Simulation summary

When Ag4Hg (Immm, no. 71) is calculated with optPBE-vdW, the density of states N(E) averaged over approximately EF ± 0.2 eV is 0.301 states/eV per atom.
When Bi4In4S3Se8Te (Pm, no. 6) is calculated with HSE06+D3(BJ), the calculated energy band gap is 0.95 eV.
When Co4Ni3Pt (P3m1, no. 156) is calculated with DFT (r2SCAN), the total magnetic moment per atom is 1.23 Bohr magnetons per atom.
We ran rVV10 on C20H16Br4FeS8Se8 (P-1, no. 2) (+1% uniaxial strain along [010], other dimensions held) and found that its total magnetic moment per atom is 0.08 Bohr magnetons per atom.
When Pt4Ru5 (I4/mmm, no. 139) is calculated with BLYP (remark: doubtful: the k-mesh, or the interpolation on it, may be too coarse), the density of states N(E) averaged over approximately EF ± 0.2 eV is 1.196 states/eV per atom.
When Be4HgS3Se2 (Imm2, no. 44) is calculated with PET-MAD-S 1.6 (machine-learned potential), the minimum optical phonon frequency ω_min at the Γ point (imaginary modes negative) is 31.82 cm^-1.
We ran hybrid DFT (HSE06) on BaF6Si (R-3, no. 148) and found that its calculated energy band gap is 9.79 eV.
When Co3GeO4 (I-42m) is calculated with DFT-LDA (remark: doubtful: it includes the strain energy of another functional's geometry), the E_f is -0.84 eV/atom.
When CoGe2 (P4_2/mnm, no. 136) is calculated with hybrid DFT (HSE06), the compression modulus is 126 GPa.
We ran rev-vdW-DF2 on TiReSe4 (P-3m1) and found that its density of states N(E) averaged over approximately EF ± 0.4 eV is 0.671 states/eV per atom.
When Al4Co3Cu (P4/mmm, no. 123) (+2.4% uniaxial strain along [100]) is calculated with MACE-MPA-0 (machine-learned potential), the strain energy per atom is 3.275 meV/atom and the uniaxial normal stress (compression negative) is 3.517 GPa.
We ran DFT (r2SCAN) on wolframite-type MnMoO4 (-2.25% biaxial strain in the (001) plane) and found that its maximum atom-resolved spin moment is 4.335 μB, its strain energy per atom is 7.941 meV/atom and its average in-plane stress (σxx + σyy)/2 (tensile > 0) is -5.082 GPa.
We ran DFT (r2SCAN) on Ti2RuNi2Ga5 (P4/mmm) and found that its E_f is -0.43 eV/atom.
We ran evGW0@r²SCAN on Cd2Hg2S2Se3Zn (Cm, no. 8) (+2% biaxial strain in the (100) plane) and found that its calculated energy band gap is 0.84 eV.
We ran hybrid DFT (HSE06) on CdO6Sr4Zn (C2/m, no. 12) and found that its calculated lowest direct band-gap energy E_dir is 2.150 eV.
We ran DFT-LDA on CuInSn (Fmm2, no. 42) (remark: doubtful: it includes the strain energy of another functional's geometry) and found that its E − E(P42/mmc ordering) is 2.289 meV/atom.